H/Si(001)-(2×1) (fully covered apart from the reacting sites), band of the rock of GeH3 bonded to Ge (4 modes per cell) at the reacting site after the step Ge2H6(g) → GeH3* + GeH3* (at the two atoms of one dimer (bare Ge and bare Ge)), supercell cross-section 2.4 nm²
functional: GGA-PBEsol
remark: not checked against measurements; the product may have lower forms
IIR per cell (E ⊥ surface): 0.9 km/mol

α-cristobalite SiO2(101) with 4.9 single silanols per nm², band of the bend of OH bonded to Hf and Si (the lower in wavenumber of 2 such; one mode per cell) at the reacting site before the step Hf-O-H* + SiCl4 → Hf-O-SiCl3* + HCl (earlier: HfCl4 binds at O-H and loses Cl as HCl, then H2O replaces the grafted group's Cl with OH, releasing HCl (three times)), 1.6 nm² cell
functional: GGA-PBEsol
remark: not checked against measurements; less sure, as it couples to atoms that were held; rough, from few k-points
total in-plane IR intensity per cell (both components added): 110 km/mol